DFT (r2SCAN) predicts that magnesium tungsten nitride (Mg3WN4) (Pmn21) has a highest mode slope of 4.0 cm-1/GPa, a highest mode Gruneisen parameter of 0.56, a least Gruneisen parameter of modes from 50 cm-1 of -0.3 and a bulk modulus of 128 GPa.

r2SCAN+rVV10 gives barium iron selenide (BaFe2Se3) (Pmc21) (calculated at 300 K) a frequency below which heat is carried in 100 nm grains (50%) of 48 cm-1 and a frequency below which heat is carried in 100 nm grains (90%) of 203 cm-1.

r2SCAN + SOC gives electrons in Cs2NaHoCl6 (Fm-3m) a Seebeck coefficient at 600 K (doping 1e+18 per cm³) of -720 μV/K, a Seebeck coefficient at 600 K (doping 1e+19 per cm³) of -522 μV/K, a Seebeck coefficient at 600 K (doping 1e+20 per cm³) of -327 μV/K and a Seebeck coefficient at 600 K (doping 1e+21 per cm³) of -149 μV/K.

r2SCAN + SOC predicts that calcium yttrium telluride (CaY2Te4) (P2/m) (remark: The undoped crystal's own electrons and holes change the coefficient by 10 μV/K or more up to 10¹⁹ per cm³ at 900 K, and the second set's often at heavier doping and lower temperature too. Those values hang on the gap, and on giving electrons and holes the same relaxation time. r2SCAN usually makes a gap too narrow. HSE06 gives these bands a gap of 0.90 eV) has a undoped Seebeck coefficient (third, 300 K) of 610 μV/K, a undoped Seebeck coefficient (third, 600 K) of 268 μV/K and a undoped Seebeck coefficient (third, 900 K) of 102 μV/K.

DFT (r2SCAN) predicts that AgIrTeO6 (P-31c) has an energy of formation of -0.78 eV/atom.

r2SCAN + SOC predicts that electrons in cubic BaF2 (Fm-3m) has a highest power factor over relaxation time (with a coefficient of at least 100 microvolt per K, 300 K) of 3.0 ×10¹⁰ W/(m K² s).

r2SCAN + SOC predicts that CaZn2N2 (P-3m1) has a undoped carriers of each sign (600 K) of 4.5e+14 per cm³ and a undoped carriers of each sign (900 K) of 3.5e+16 per cm³.

DFT (r2SCAN) gives copper aluminum selenide (CuAl3Se5) (P1) a largest Pockels coefficient of 2.34 pm/V, a largest n3r of 35.5 pm/V and a largest n3r over the permittivity along the field of 4.18 pm/V.

DFT (r2SCAN) gives beryllium arsenide (BeAs2) (C2/c) (calculated at 300 K) a frequency below which heat is carried in 100 nm grains (50%) of 97 cm-1 and a frequency below which heat is carried in 100 nm grains (90%) of 194 cm-1.

DFT (r2SCAN) gives rocksalt TiN (Fm-3m) a plasma energy of 7.9 eV, a root mean square Fermi speed of 0.74 ×10⁶ m/s, a states of both spins at Fermi level of 0.41 per eV per atom, an electron phonon coupling lambda of 0.75, a transport electron phonon coupling of 1.03 and a phonon energy below which half of the transport coupling lies of 29 meV. When TiN (Fm-3m) is measured, the plasma energy is 7 eV.

DFT (r2SCAN) predicts that silver tantalum sulfide (Ag3TaS4) (Pmn21) has a vibrational free energy (50 K) of 29 meV/atom, a vibrational free energy (100 K) of 22 meV/atom, a vibrational free energy (200 K) of -5 meV/atom, a vibrational free energy (298 K) of -42 meV/atom, a vibrational free energy (600 K) of -198 meV/atom and a vibrational free energy (1000 K) of -464 meV/atom.

DFT (r2SCAN) predicts that magnesium tantalum nitride (Mg2TaN3) (C2/c) (calculated at 600 K) has a median free path (heat carriers) of 69 nm, a median speed (heat carriers) of 3.6 km/s and a median lifetime (heat carriers) of 18 ps.